| Formula | Case | Functional | Remark | ΔE_seg for the most stable segregation site, bulk Mo substitutional reference (negative = attractive) [eV] |
|---|---|---|---|---|
| W at a Σ = 19 (116)[1-10] symmetric tilt GB in body-centred cubic Mo | one solute per 0.61 nm² of boundary area | DFT-PBEsol | the same calculation in r2SCAN missed its lab check | 0.00 |